Calculated properties

## Zr₂Be₂Tl(1 0 0) [P4/mbm]
DFT (r2SCAN) results
work function: 3.5 eV

## Ca2Au3Ga2 [Cmcm], (041) surface
DFT-PBEsol results
work function: 3.3 eV

## Y₂AgTe(101̄4) [R3̄m]
DFT (r2SCAN) results
work function: 3.4 eV

## Bi₂AsSe(101̄1) [R3̄m]
r²SCAN+rVV10 results
work function: 4.3 eV

## NiRu₃(202̄1) [P6₃/mmc], non-spin-polarized
DFT (r2SCAN) results
work function: 5.0 eV

## HfGaGe(0 1 0) [Cmcm]
DFT (r2SCAN) results
work function: 4.1 eV

## MgCu2-type ZrW₂(1 1 1)
DFT (r2SCAN) results
work function: 3.0 eV

## A15 Zr3Au [Pm-3n], (210) surface
r²SCAN+rVV10 results
work function: 3.8 eV

## LiRhSnO₄(0 1 1) [Imma]
DFT (r2SCAN) results
work function: 5.2 eV

## Ti2Re [P-3m1], (11-20) surface
DFT (r2SCAN) results
work function: 4.5 eV

## Y2C2Te [C2/c], (31-1) surface
DFT (r2SCAN) results
work function: 3.2 eV

## NiAu3 [P4/mmm], (101) surface
r²SCAN+rVV10 results
work function: 5.0 eV

## V₄Si₂C(1 0 1) [Pbam]
DFT (r2SCAN) results
work function: 3.7 eV

## Hf₂Ta₂C₃(3 1 1̄) [C2/m]
DFT (r2SCAN) results
work function: 3.8 eV

## La₂Al₇(202̄1) [P3̄m1]
DFT (r2SCAN) results
work function: 3.7 eV

## ScFeCo₂(011̄5) [R3̄m]
DFT (r2SCAN) results
work function: 3.8 eV